We ran harmonic transition-state theory on RPBE//rev-vdW-DF2 on the reaction MoCp(CO)2(NO)* → MoCp(CO)2* + NO* on Mo(110) precovered with 4.6 NH per nm² (in-plane cell area 1.75 nm²) (remark: the saddle has no imaginary mode on a rigid slab; a lower path, on which other bonds change too, may exist; may be too fast, as any rise to the separated fragments isn't counted) and found that its log10 of the reaction probability per collision from the gas (300 °C, if the layer doesn't block it) is 0.0. When the dissociation of adsorbed RuOF4 into adsorbed RuF4 and O on B-precovered Ru(0001) (23.6 B atoms per nm²) (1.02 nm² of surface per periodic cell) is calculated with harmonic transition-state theory on RPBE//rev-vdW-DF2 (remark: the layer has a lower arrangement that the search missed; the surface itself rearranges; the layer rearranges into a higher form than its reference, and a lower one may exist; the search may have missed a lower arrangement of the layer; may be too fast, as any rise to the separated fragments isn't counted; further bonds break past the saddle), the log10 of the reaction probability per collision from the gas (300 °C) is 0.0.